| Compound | Space group | Theory | Result |
|---|---|---|---|
| W3MoZr2N6 | Cm, No. 8 | r²SCAN | crystallographic density D_x 11.71 g/cm3; mean nearest-neighbour (NN) spacing 2.186 Å; length of lattice vector a 15.05 Å; lattice constant b 2.956 Å; c-axis lattice parameter 5.829 Å; β angle of the conventional unit cell 90.17 ° |
| Sc2GaInO6 | Cm, No. 8 | PBEsol | crystallographic density D_x 5.203 g/cm3; mean nearest-neighbour (NN) spacing 1.997 Å; length of lattice vector a 11.38 Å; lattice constant b 3.151 Å; c-axis lattice parameter 6.834 Å; β angle of the conventional unit cell 105.3 ° |
| WHf2VO8 | C222 | PBEsol | crystallographic density D_x 7.724 g/cm3; mean nearest-neighbour (NN) spacing 1.977 Å; length of lattice vector a 5.538 Å; lattice constant b 10.10 Å; c-axis lattice parameter 5.533 Å; average distance d_avg from Hf to the 6 nearest atoms 2.063 Å |
| CdZn3O4 | P-43m, No. 215 | PBE | crystallographic density D_x 5.784 g/cm3; mean nearest-neighbour (NN) spacing 2.036 Å; length of lattice vector a 4.747 Å; average distance d_avg from Cd to the 4 nearest atoms 2.196 Å; average distance d_avg from Zn to the 4 nearest atoms 2.013 Å |